AuZn5 in P21/m, -2.25% biaxial strain in the (010) plane, other dimensions held | DFT (r2SCAN) | computed electronic band gap 0.0 eV
Sn4Ir3 in No. 166 | MACE-MPA-0 (machine-learned potential) | minimum optical phonon frequency ω_min at the Γ point (imaginary modes negative) 67.09 1/cm